Computed values

Mo4Ru5Al [P4/mmm] was studied in TM, where its electronic DOS in a window of about ±0.2 eV centered on the Fermi energy equals 0.967 states/eV per atom.
Within rev-vdW-DF2, NbPt2S4Te2 [C2/m] is found to have an electronic DOS in a window of about ±0.2 eV centered on the Fermi energy of 0.612 states/eV per atom.
Within HSE06, Sr2RhPt3Si4 [P-4m2] is found to have an electronic DOS in a window of about ±0.2 eV centered on the Fermi energy of 0.330 states/eV per atom, a Hill shear modulus of 64.90 GPa, an isotropic Young's modulus in the Voigt–Reuss–Hill (VRH) scheme of 166.8 GPa, a second-order elastic constant C11 of 205.0 GPa, a second-order elastic constant C12 of 79.75 GPa and a second-order elastic constant C13 of 101.0 GPa.
Within PBEsol, BaPdSiGe2 [I4mm] (+2.25% biaxial strain in the (001) plane) is found to have an electronic DOS in a window of about ±0.2 eV centered on the Fermi energy of 0.382 states/eV per atom, an energy relative to the unstrained structure of 8.834 meV atom⁻¹ and an average of the two in-plane principal stresses (tension taken as positive) of 3.029 GPa.
Within LAK, Sr2Pd4ZnSi3 [P-4m2] is found to have an electronic DOS in a window of about ±0.2 eV centered on the Fermi energy of 0.483 states/eV per atom.
In3AsSb2 [Cm] (+0.8% uniaxial strain along [010]) was studied in PBEsol, where its electronic DOS in a window of about ±0.2 eV centered on the Fermi energy equals 0.402 states/eV per atom.
Within LDA, Sr3Zn4Si2 [C2/m] is found to have an electronic DOS in a window of about ±0.2 eV centered on the Fermi energy of 0.411 states/eV per atom.
Within r2SCAN, Ti4CoAl3 [Cm] is found to have an electronic DOS in a window of about ±0.2 eV centered on the Fermi energy of 0.874 states/eV per atom.
Within HSE06, Mo2TiSe3Te3 [Cm] is found to have an electronic DOS in a window of about ±0.2 eV centered on the Fermi energy of 0.190 states/eV per atom.
Ti2TaCr [P4/mmm] was studied in PBEsol, where its electronic DOS in a window of about ±0.2 eV centered on the Fermi energy equals 1.423 states/eV per atom and its average Fermi velocity equals 3.263 10⁵ m/s.
Within TPSS, NbW2Al5 [P4/mmm] is found to have an electronic DOS in a window of about ±0.2 eV centered on the Fermi energy of 0.722 states/eV per atom.
BaZrPd2Sb2 [P-3m1] (-1.5% biaxial strain in the (0001) plane) was studied in MS-PBEl, where its electronic DOS in a window of about ±0.2 eV centered on the Fermi energy equals 0.482 states/eV per atom, its energy relative to the unstrained structure equals 6.450 meV atom⁻¹ and its average of the two in-plane principal stresses (tension taken as positive) equals -2.757 GPa.
Within SCAN+rVV10, InSnAs [I4mm] is found to have an electronic DOS in a window of about ±0.2 eV centered on the Fermi energy of 0.464 states/eV per atom and an average Fermi velocity of 10.11 10⁵ m/s.
Within r2SCAN, CoRuP2 [P21/m] (-0.5% uniaxial strain along [010]) is found to have an electronic DOS in a window of about ±0.2 eV centered on the Fermi energy of 0.318 states/eV per atom, an energy relative to the unstrained structure of 0.286 meV atom⁻¹ and a longitudinal stress in uniaxial tension (+) or compression (−) of -1.171 GPa.
ReB3 [R-3m] (-1.5% biaxial strain in the (0001) plane) was studied in LDA, where its electronic DOS in a window of about ±0.2 eV centered on the Fermi energy equals 0.303 states/eV per atom.
TiPt2S2Se4 [P-3m1] (+1% biaxial strain in the (0001) plane) was studied in LDA, where its electronic DOS in a window of about ±0.2 eV centered on the Fermi energy equals 0.326 states/eV per atom.
Within LDA, MgAuP [P63/mmc] (at 8 GPa) is found to have an electronic DOS in a window of about ±0.2 eV centered on the Fermi energy of 0.228 states/eV per atom.
Within BLYP, Pt2AgNiSi4 [Pm] (+3% biaxial strain in the (001) plane) is found to have an electronic DOS in a window of about ±0.2 eV centered on the Fermi energy of 0.320 states/eV per atom.
Cd2SnZnO4 [P2/m] (at 16 GPa) was studied in PBEsol, where its electronic DOS in a window of about ±0.2 eV centered on the Fermi energy equals 0.123 states/eV per atom.
Ta2P3 [C2/m] (on the lattice of W2P3) was studied in HSE06, where its electronic DOS in a window of about ±0.2 eV centered on the Fermi energy equals 0.325 states/eV per atom.
Within BEEF-vdW, Nb7Cu [I4/mmm] is found to have an electronic DOS in a window of about ±0.2 eV centered on the Fermi energy of 1.084 states/eV per atom.
Within AM05, Co4PtSi5 [P4/m] is found to have an electronic DOS in a window of about ±0.2 eV centered on the Fermi energy of 0.704 states/eV per atom, a spin polarization near the Fermi level of -10.75 % and a highest spin moment of any atom of 0.246 Bohr magnetons.
Within OFR2, Sc2Ni3 [Cmce] is found to have an electronic DOS in a window of about ±0.2 eV centered on the Fermi energy of 0.721 states/eV per atom.
NbWMn2 [Fm-3m] was studied in LDA, where its electronic DOS in a window of about ±0.2 eV centered on the Fermi energy equals 1.148 states/eV per atom and its average Fermi velocity equals 2.596 10⁵ m/s.
Within SCAN, Fe3Ni [Cmmm] is found to have an electronic DOS in a window of about ±0.2 eV centered on the Fermi energy of 0.707 states/eV per atom, an average Fermi velocity of 3.926 10⁵ m/s, a spin polarization near the Fermi level of -55.05 % and a highest spin moment of any atom of 2.727 Bohr magnetons.
Within TPSS, SrTiB4 [P6/mmm] is found to have an electronic DOS in a window of about ±0.2 eV centered on the Fermi energy of 0.343 states/eV per atom.
rock-salt GaTe [Fm-3m] was studied in PBEsol, where its electronic DOS in a window of about ±0.2 eV centered on the Fermi energy equals 0.397 states/eV per atom, its average Fermi velocity equals 11.52 10⁵ m/s, its Hill shear modulus equals 22.97 GPa, its isotropic Young's modulus in the Voigt–Reuss–Hill (VRH) scheme equals 60.64 GPa, its second-order elastic constant C11 equals 106.8 GPa and its second-order elastic constant C12 equals 30.96 GPa.
RbSbV2O6 [I-42m] was studied in LAK, where its electronic DOS in a window of about ±0.2 eV centered on the Fermi energy equals 0.357 states/eV per atom, its spin polarization near the Fermi level equals 100 % and its highest spin moment of any atom equals 1.115 Bohr magnetons.
Within HSE06, Zn2In2GaGe [P1] (-1.6% biaxial strain in the (001) plane) (remark: doubtful: this method may have relaxed the cell to another structure than the given one) is found to have an electronic DOS in a window of about ±0.2 eV centered on the Fermi energy of 0.305 states/eV per atom, an energy relative to the unstrained structure of 3.491 meV atom⁻¹ and an average of the two in-plane principal stresses (tension taken as positive) of -1.602 GPa.
Ga3AlPBi3 [Pmm2] was studied in PBEsol, where its electronic DOS in a window of about ±0.2 eV centered on the Fermi energy equals 0.081 states/eV per atom, its Hill shear modulus equals 24.08 GPa, its isotropic Young's modulus in the Voigt–Reuss–Hill (VRH) scheme equals 62.15 GPa, its Voigt-Reuss-Hill Poisson ratio ν_VRH equals 0.291, its polycrystalline longitudinal sound velocity equals 3.537 km s⁻¹ and its v_t (polycrystal) equals 1.922 km s⁻¹.
Within HSE06, BeCu3S4 [P-43m] is found to have an electronic DOS in a window of about ±0.2 eV centered on the Fermi energy of 0.347 states/eV per atom, a Hill shear modulus of 33.08 GPa, an isotropic Young's modulus in the Voigt–Reuss–Hill (VRH) scheme of 88.10 GPa, a second-order elastic constant C11 of 122.1 GPa, a second-order elastic constant C12 of 69.63 GPa and a second-order elastic constant C44 of 38.62 GPa.
Within HSE06, Ni5PdAl2 [I4/mmm] is found to have an electronic DOS in a window of about ±0.2 eV centered on the Fermi energy of 0.216 states/eV per atom, a spin polarization near the Fermi level of 9.35 % and a highest spin moment of any atom of 0.624 Bohr magnetons.